Sc3PtZn2 (P-3m1) by PBEsol + spin-orbit coupling -> electrical resistivity at 300 K 55 μΩ-cm
Mn(SeO3)2 (P21/c) by r²SCAN+U -> net magnetic moment μ 0.3 μB per atom
Ti8CN7 (Fm-3m) by r2SCAN meta-GGA -> phonon energy at 50% accumulation of the 77 K electrical resistivity 24 meV
PbZrO3 (P4mm) by r2SCAN meta-GGA -> average electronic contribution to the dielectric constant 5.55; vs experiment: PbZrO3 (Pbam): electronic permittivity = 4.8
BaAl2Si2 (Cmcm) by r²SCAN + spin-orbit coupling (remark: The undoped crystal's own electrons and holes change the coefficient by 10 μV/K or more up to 10²¹ per cm³ at 300 K, up to 10²¹ at 600 K and up to 10²¹ at 900 K, and the second set's often at heavier doping and lower temperature too. Those values, of which some even have their sign reversed, hang on the overlap, and on giving electrons and holes the same relaxation time. r2SCAN can close a real gap) -> intrinsic conductivity normalised by the relaxation time τ at 300 K 97 ×10¹⁸ per Ω m s, intrinsic conductivity normalised by the relaxation time τ at 600 K 98 ×10¹⁸ per Ω m s, intrinsic conductivity normalised by the relaxation time τ at 900 K 100 ×10¹⁸ per Ω m s
ZnBeTe2 (Pna2_1) by r²SCAN+rVV10 and r²SCAN (remark: signs depend on the cell's orientation) -> piezoelectric stress coefficient e15 -0.02 C/m2, piezoelectric stress coefficient e24 -0.02 C/m2, piezoelectric stress coefficient e31 -0.04 C/m2, piezoelectric stress coefficient e32 -0.04 C/m2, piezoelectric stress coefficient e33 0.19 C/m2
SeS2 (P1), Se 3d5/2 core level by HSE06 hybrid DFT -> core-level-to-VBM binding energy difference 53.60 eV
Al6C3N2 (R-3m) by r2SCAN meta-GGA (remark: without LO-TO splitting) -> highest phonon wavenumber at q = 0 (without LO–TO splitting) 858 cm-1
La3Au3Sb4 (I-43d), at T = 300 K by r²SCAN+rVV10 -> wavenumber below which modes carry 50% of the heat in a polycrystal with 100 nm grains 34 cm-1, wavenumber below which modes carry 90% of the heat in a polycrystal with 100 nm grains 92 cm-1
warwickite MgGaO(BO3) by r2SCAN meta-GGA -> rms atomic displacement of magnesium per Cartesian direction at 0 K 0.049 Å, rms atomic displacement of gallium per Cartesian direction at 0 K 0.036 Å, rms atomic displacement of boron per Cartesian direction at 0 K 0.050 Å, rms atomic displacement of oxygen per Cartesian direction at 0 K 0.052 Å
LiBaH3 (Pm-3m), at 300 K by r2SCAN meta-GGA -> wavenumber below which modes carry 50% of the heat in a polycrystal with 100 nm grains 74 cm-1, wavenumber below which modes carry 90% of the heat in a polycrystal with 100 nm grains 305 cm-1
MgMnAsO6 (P-31c), at 600 K by r²SCAN+U -> phonon frequency below which 50% of the heat is carried 101 cm-1, phonon frequency below which 90% of the heat is carried 203 cm-1
Pd3P2Se6S2 (P-3m1), electrons by HSE06 + spin-orbit coupling -> maximum power factor per unit relaxation time (PF/τ) at 300 K 8.3 ×10¹⁰ W/(m K² s), maximum power factor per unit relaxation time (PF/τ) at 600 K 19 ×10¹⁰ W/(m K² s), maximum power factor per unit relaxation time (PF/τ) at 900 K 31 ×10¹⁰ W/(m K² s)
BaUO4 (Pbcm), at T = 600 K by r2SCAN meta-GGA -> phonon frequency below which 50% of the heat is carried 61 cm-1, phonon frequency below which 90% of the heat is carried 491 cm-1
InGaWO6 (P-31c) by r2SCAN meta-GGA -> rms atomic displacement of indium per Cartesian direction at 298 K 0.068 Å, rms atomic displacement of gallium per Cartesian direction at 298 K 0.073 Å, rms atomic displacement of tungsten per Cartesian direction at 298 K 0.062 Å, rms atomic displacement of oxygen per Cartesian direction at 298 K 0.075 Å
Ca6In2O (Fm-3m), Ca 2p3/2 core level by HSE06 hybrid DFT -> XPS binding energy referenced to E_F 345.14 eV